compound  symmetry  case  functional  result
In2Ga5PAs6  R3m  neutral In vacancy (site 2 of 2), 42-atom cell  r²SCANh  theoretical occupied-unoccupied gap 0.000 eV; maximum site-projected spin moment 0.396 μB
Ge4SiC  I-4m2  Al substituting for Ge (next to 2 C and 2 Ge), 1 in 20  GGA-PBEsol  density of states within about 0.4 eV of the Fermi energy 0.150 states/eV per atom